## a single Ir adatom at a close-packed step of W(110)
transition-state theory on PBEsol with r2SCAN+rVV10's prefactor results
remark: the same calculation in r2SCAN+rVV10 missed its lab check on barriers
k_edge per path for hopping along the step foot (T = 25 °C): 2.3 s⁻¹
k_edge per path for hopping along the step foot (T = 100 °C): 580 s⁻¹
k_edge per path for hopping along the step foot (T = 250 °C): 320000 s⁻¹
k_edge per path for hopping along the step foot (T = 400 °C): 1.1e+07 s⁻¹

## gaseous BMe2, name: dimethylboron
PBE0-D3(BJ)//ωB97X-D3(BJ) results
adiabatic ionization energy: 6.08 eV

## reaction AlCpI* → Al(Cp)* + I* on Al-terminated Al3Ti(110)
RPBE//rev-vdW-DF2 results
remark: this method puts whole depositions too far uphill
ΔE_rxn (species adsorbed separately): -0.12 eV

## cyclo[CH(SiI₂)CHCHCHCH]* → Cp(ads) + SiI₂* on the Ni/Si-terminated (111) surface of NiSi
harmonic transition-state theory on rev-vdW-DF2 results
remark: this method missed its lab check on barriers; the surface itself rearranges; a bond is so stretched that an adsorbate may be little more than its pieces
log10(k_rev/s⁻¹) at 300 °C, per site at unit coverages: 4.7